Calculated properties

Calculations on GdPdGe2 (Cmcm) with r2SCAN yield a formation energy per atom of -0.75 eV per atom.

Calculations on AuGaCl₄ (#12) with rev-vdW-DF2 yield a magnetization M of 0.00 μB per atom.

With PBEsol, we obtain for EuCu₂Ge₂ (#139) a ΔE(f → empty bands) in the Hubbard-I limit of 0.2 eV.

With r2SCAN, we obtain for KNbWO₆ (#8) a formation energy per atom of -2.56 eV per atom.